Ca3CuGe2 (Pnma); r²SCAN; nearest neighbours (Cu–Ge) 2.47 Å; nearest neighbours (Ca–Cu) 2.95 Å
cubic Ti3VIr (Pm-3m, cubic); r²SCAN; nearest neighbours (Ti–Ir) 2.66 Å; nearest neighbours (Ti–V) 2.73 Å; nearest neighbours (Ti–Ti) 2.80 Å
tetragonal Mn2CuAl3 (P4/mmm, tetragonal); r²SCAN; nearest neighbours (Cu–Al) 2.58 Å; nearest neighbours (Mn–Al) 2.64 Å
tetragonal RbTaN2 (I-42d, tetragonal); r²SCAN; nearest neighbours (Ta–N) 1.93 Å; nearest neighbours (Rb–N) 3.09 Å
monoclinic Tl3Pu2ZrTe6 (C2/m, monoclinic); r2SCAN+rVV10; nearest neighbours (Zr–Te) 2.95 Å; nearest neighbours (Pu–Te) 3.14 Å; nearest neighbours (Tl–Te) 3.38 Å
cubic Ba2FeTiO6 (Fm-3m, cubic); r2SCAN+U; nearest neighbours (Fe–O) 1.99 Å; nearest neighbours (Ti–O) 2.00 Å; nearest neighbours (Ba–O) 2.82 Å
monoclinic Th4P3N2 (C2/m, monoclinic); r²SCAN; nearest neighbours (Th–N) 2.27 Å; nearest neighbours (Th–P) 2.86 Å
orthorhombic ordered Sr0.75Ca0.25CuO2 (Pmmm, orthorhombic); r2SCAN+U; nearest neighbours (Cu–O) 1.91 Å; nearest neighbours (Ca–O) 2.49 Å; nearest neighbours (Sr–O) 2.58 Å
orthorhombic La5NiIn2 (Pbam, orthorhombic); r²SCAN; nearest neighbours (La–Ni) 2.69 Å; nearest neighbours (La–In) 3.36 Å
LuMn2O5 (Pbam); r2SCAN+U; nearest neighbours (Mn–O) 1.86 Å; nearest neighbours (Lu–O) 2.29 Å
Sn4SBr6 (C2/m); r2SCAN+rVV10; nearest neighbours (Sn–S) 2.63 Å; nearest neighbours (Sn–Br) 2.81 Å
monoclinic Y3PuS6 (P21/m, monoclinic); r²SCAN; nearest neighbours (Y–S) 2.67 Å; nearest neighbours (Pu–S) 2.87 Å
rhombohedral RbBiIn2Br6 (R3, rhombohedral); r2SCAN+rVV10; nearest neighbours (Bi–Br) 2.87 Å; nearest neighbours (In–Br) 3.15 Å; nearest neighbours (Rb–Br) 3.27 Å
orthorhombic La2CoGa (Cmcm, orthorhombic); r²SCAN; nearest neighbours (Co–Ga) 2.37 Å; nearest neighbours (La–Co) 2.53 Å
WRhIr (P21/m); r²SCAN; nearest neighbours (Rh–Rh) 2.67 Å; nearest neighbours (W–Ir) 2.69 Å
orthorhombic Cs8Sb2Se (Immm, orthorhombic); r2SCAN+rVV10; nearest neighbours (Cs–Se) 3.54 Å; nearest neighbours (Cs–Cs) 3.80 Å; nearest neighbours (Cs–Sb) 3.86 Å
orthorhombic Th3Pt4Al4 (Immm, orthorhombic); r²SCAN; nearest neighbours (Pt–Al) 2.60 Å; nearest neighbours (Th–Pt) 2.98 Å
monoclinic C10H16N2S2 (C2/c, monoclinic); r2SCAN+rVV10; nearest neighbours (C–H) 1.09 Å; nearest neighbours (C–N) 1.33 Å; nearest neighbours (C–S) 1.67 Å
tetragonal Ta3VMn2 (P4/mmm, tetragonal); r²SCAN; nearest neighbours (Ta–Mn) 2.64 Å; nearest neighbours (Ta–V) 2.72 Å
BaPtCuGa (R3m); r²SCAN; nearest neighbours (Pt–Ga) 2.54 Å; nearest neighbours (Cu–Ga) 2.57 Å; nearest neighbours (Ba–Cu) 3.13 Å
hexagonal CePdHg (P-62m, hexagonal); r²SCAN; nearest neighbours (Pd–Hg) 2.84 Å; nearest neighbours (Ce–Pd) 3.10 Å
HfNbSi2 (Pmc21); r²SCAN; nearest neighbours (Si–Si) 2.41 Å; nearest neighbours (Nb–Si) 2.65 Å; nearest neighbours (Hf–Si) 2.66 Å
CuHfF6 (C2/m); r2SCAN+U; nearest neighbours (Cu–F) 1.90 Å; nearest neighbours (Hf–F) 1.99 Å
tetragonal Sc5Sn2As (I4/mcm, tetragonal); r²SCAN; nearest neighbours (Sc–Sn) 2.88 Å; nearest neighbours (Sc–As) 3.06 Å
hexagonal SrRh6Si3As (P-6m2, hexagonal); r²SCAN; nearest neighbours (Rh–Si) 2.45 Å; nearest neighbours (Rh–As) 2.46 Å; nearest neighbours (Sr–Rh) 3.09 Å
Ac3N3Br (R-3); r2SCAN+rVV10; nearest neighbours (Ac–N) 2.47 Å; nearest neighbours (Ac–Br) 3.46 Å
KMnIrAs2 (I-4m2); r²SCAN; nearest neighbours (Ir–As) 2.46 Å; nearest neighbours (Mn–As) 2.46 Å; nearest neighbours (K–As) 3.42 Å
orthorhombic Sr3LaAl3TaO12 (Amm2, orthorhombic); r²SCAN; nearest neighbours (Al–O) 1.89 Å; nearest neighbours (Ta–O) 1.94 Å; nearest neighbours (La–O) 2.53 Å; nearest neighbours (Sr–O) 2.60 Å
triclinic K4PuO5 (P-1, triclinic); r2SCAN+U; nearest neighbours (Pu–O) 1.98 Å; nearest neighbours (K–O) 2.60 Å
triclinic FrCu(SO4)2 (P-1, triclinic); r²SCAN; nearest neighbours (S–O) 1.45 Å; nearest neighbours (Cu–O) 1.84 Å; nearest neighbours (Fr–O) 3.21 Å
monoclinic MnP4O12 (C2/c, monoclinic); r2SCAN+U; nearest neighbours (P–O) 1.44 Å; nearest neighbours (Mn–O) 1.84 Å
tetragonal Th2Ag (I4/mcm, tetragonal); r²SCAN; nearest neighbours (Ag–Ag) 2.90 Å; nearest neighbours (Th–Ag) 3.23 Å